First-principles data

Crystal & Symmetry & Case & Theory & Remark & Result \\
\hline
LaFeAl4 & Pmma, orthorhombic & lead replacing aluminum (Pb_Al) (next to 6 Al, 2 Fe and 4 La), sublattice concentration 1/16 & r²SCAN & - & length of lattice vector a 7.756 Å; lattice parameter b 4.088 Å; c lattice constant 7.063 Å; average nearest-neighbor distance at the 12-coordinate dopant site 3.080 Å; volumetric strain based on volume per atom 2.105 % \\
Ca2MgCu4 (101) & I4/mcm, tetragonal & thickness t = 15.0 Å & r²SCAN & - & specific surface energy 0.92 J/m2 \\
Sr2CaPt8Pd & C2/m, monoclinic & neutral missing platinum atom (V_Pt) (6-fold site), 36-atom simulation cell & r²SCAN & - & average outward relaxation of the first-neighbor shell around the defect -0.038 Å; greatest distance moved by any host atom 0.106 Å \\
Na2ZnGeO4 & Pc, monoclinic & neutral oxygen interstitial (O_i), 32-atom simulation cell & HSE & - & calculated largest spacing between adjacent energy levels near the Fermi level 4.114 eV; calculated energy gap between occupied and unoccupied states 4.114 eV \\
YNi2In & P6_3/mmc, hexagonal & - & HSE & - & average DOS within approximately ±0.2 eV of the Fermi level 0.490 states/eV per atom \\
MgAl4O7 & C2/c, monoclinic & neutral missing aluminum atom (V_Al) (site 1 of 2), 48-atom simulation cell & TM & - & total spin magnetic moment of the cell 3 μ_B; maximum local spin moment 0.710 μ_B \\
stannite Cu2HgGeTe4 (100) & I-42m, tetragonal & thickness t = 9.2 Å & HSEsol+SOC & - & electron affinity (EA) 4.74 eV \\
VPt3S4Se4 & - & sheet & r²SCAN+rVV10 & - & maximum local spin moment 1.260 μ_B \\
Ru2Co2NiSi10 & - & (110) film, slab thickness of about 9 Å, indexed in the ordered cell, Co atoms nearest the surface replaced with Ir & GGA-PBEsol & - & average DOS within approximately ±0.2 eV of the Fermi level 0.342 states/eV per atom \\
ordered K0.5Na0.5C & Pnma, orthorhombic & - & r²SCAN+D3(BJ)-ATM & - & directional harmonic mean hole mass ⟨1/m_h*⟩⁻¹ 1.982 m_e \\
Mg6Ga5N & R-3c, rhombohedral & neutral missing gallium atom (V_Ga) (10-fold site), 24-site supercell, all Δμ = 0 relative to the elemental phases & GGA-PBEsol & - & formation enthalpy 0.59 eV \\
BaMg6Ga4 & P-6m2, hexagonal & neutral missing magnesium atom (V_Mg) (12-fold site), 33-site supercell, all Δμ = 0 relative to the elemental phases & GGA-PBEsol & - & formation enthalpy 0.80 eV \\
Pt4NiAl4Co & Amm2, orthorhombic & - & EAM (force field) & doubtful: it relaxed to a cell whose proportions differ from the given one's by over 8% & Hill shear modulus 57.27 GPa; VRH Young's modulus 155.8 GPa; maximum zone-centre vibrational frequency of the computational cell 309.6 1/cm; ν_H 0.360; v_L (polycrystal) 4.739 km s⁻¹; speed of sound (shear waves, polycrystal) 2.215 km s⁻¹ \\
Cd5ZnS4Se2 & Cm, monoclinic & - & r²SCAN & - & length of lattice vector a 21.66 Å; lattice parameter b 4.141 Å; c lattice constant 6.801 Å \\
beta′-MoO3 & P21/c & Ir substituting for Mo (site 1 of 2), 1 in 8 & vdW-DF2 & doubtful: it includes the strain energy of another functional's geometry & substitution energy E_sub 6.60 eV \\
CdVO3 (100) & Pnma, orthorhombic & thickness t = 7.1 Å & GGA-PBEsol & - & work function φ 3.51 eV \\
KU2Se6 & Immm, orthorhombic & - & BEEF-vdW & - & average DOS within approximately ±0.4 eV of the Fermi level 0.968 states/eV per atom; electron spin polarization in an energy window around E_F 88.66 %; maximum local spin moment 1.929 μ_B \\
ordered MgSe0.5Te0.5 (11-20) & R-3m, rhombohedral & thickness t = 12.1 Å & r²SCAN & - & IP 5.09 eV \\
NiIn5 & I4/mcm, tetragonal & neutral missing indium atom (V_In) (10-fold site), In-rich environment, 24 atoms per supercell & r²SCAN & doubtful & formation enthalpy 0.46 eV \\
ordered Cd0.25Zn0.75Te (11-20) & R3m, rhombohedral & thickness t = 10.9 Å & GGA-PBEsol & - & calculated direct gap E_g,dir 1.575 eV \\
delafossite PdCoO2 & - & copper replacing palladium (Cu_Pd), sublattice concentration 1/7 & r²SCAN+rVV10 & - & substitution energy E_sub 0.07 eV \\
VFeSb & P63/mmc & neutral V-on-Fe antisite, 36-atom cell & GGA-PBEsol & doubtful & average DOS within approximately ±0.4 eV of the Fermi level 1.317 states/eV per atom; electron spin polarization in an energy window around E_F 2.37 %; total spin magnetic moment of the cell 3.789 μ_B; maximum local spin moment 0.766 μ_B \\
Ca3InO & Pm-3m, cubic & neutral missing oxygen atom (V_O), 35-atom simulation cell & r²SCAN & - & average DOS within approximately ±0.4 eV of the Fermi level 0.562 states/eV per atom \\
ordered ScSe0.2S0.8 & R-3m, rhombohedral & bromine replacing selenium (Br_Se), sublattice concentration 1/4 & r²SCAN+SOC & - & average DOS within approximately ±0.4 eV of the Fermi level 0.528 states/eV per atom \\
InSnBi (11-20) & P3m1, trigonal & thickness t = 6.8 Å & HSE12s & doubtful & average DOS within approximately ±0.2 eV of the Fermi level 0.274 states/eV per atom \\
Mg6CuZn & I4/mmm, tetragonal & - & GGA-PBEsol & - & calculated E_gap 0.00 eV \\
CsMo3Te3 (10-10) & P6_3/m, hexagonal & thickness t = 8.7 Å & MS-PBEl & doubtful & work function φ 2.71 eV \\
Hf2Ta4C5 & C2/m, monoclinic & boron replacing carbon (B_C) (next to 6 Hf), sublattice concentration 1/15 & GGA-PBEsol & - & average DOS within approximately ±0.4 eV of the Fermi level 0.363 states/eV per atom \\
zinc nitride & Ia-3, cubic & sulfur replacing nitrogen (S_N) (site 2 of 2), sublattice concentration 1/16 & r²SCAN & doubtful & substitution energy E_sub -0.20 eV \\
RbO2F2 (100) & C2/m, monoclinic & thickness t = 6.7 Å & HSE & - & work function φ 6.73 eV \\
Ca2Au2Al (100) & C2/c, monoclinic & thickness t = 4.9 Å & GGA-PBEsol & - & specific surface energy 0.77 J/m2 \\
PdAu3In3Sn3 & P3m1, trigonal & neutral palladium on the tin site (Pd_Sn) (6-fold site), 30-site supercell, all Δμ = 0 relative to the elemental phases & HSE & doubtful: it includes the strain energy of another functional's geometry & formation enthalpy 0.16 eV \\